Cu2O in Pn-3m, Au on Cu's site; HSE06; shortest Au–O separation, defect charge 0 2.01 Å; distance of the Au atom from the lattice site, charge 0 0.00 Å
ZnInGaO4 in R3m, zinc-site gold (AuZn); HSE06; shortest Au–O separation, defect charge +2 1.99 Å; distance of the Au atom from the lattice site, charge +2 0.32 Å; shortest Au–O separation, defect charge +1 2.00 Å; distance of the Au atom from the lattice site, charge +1 0.42 Å; shortest Au–O separation, defect charge 0 2.07 Å; distance of the Au atom from the lattice site, charge 0 0.09 Å
ZrO2 in P42/nmc, interstitial Au; DD-RSH-CAM (remark: the guest may have taken a host atom's site; this charge state isn't settled); shortest Au–O separation, defect charge -1 2.41 Å
ordered Hf0.5Zr0.5O2 in P-1, hafnium-site gold (AuHf), atomically ordered alloy; DD-RSH-CAM; shortest Au–O separation, defect charge +1 1.94 Å; distance of the Au atom from the lattice site, charge +1 0.30 Å; shortest Au–O separation, defect charge -1 1.93 Å; distance of the Au atom from the lattice site, charge -1 0.81 Å; shortest Au–O separation, defect charge -2 2.05 Å; distance of the Au atom from the lattice site, charge -2 0.68 Å
MgO, magnesium-site gold (AuMg); r²SCAN; shortest Au–O separation, defect charge +3 2.02 Å; distance of the Au atom from the lattice site, charge +3 0.00 Å
sapphire (Al2O3), gold interstitial (Au_i); DD-RSH-CAM; shortest Au–O separation, defect charge -1 2.22 Å
ferroelectric orthorhombic HfO2, hafnium-site gold (AuHf); DD-RSH-CAM; shortest Au–O separation, defect charge +1 1.96 Å; distance of the Au atom from the lattice site, charge +1 0.33 Å; shortest Au–O separation, defect charge 0 1.98 Å; distance of the Au atom from the lattice site, charge 0 0.29 Å; shortest Au–O separation, defect charge -1 1.97 Å; distance of the Au atom from the lattice site, charge -1 0.25 Å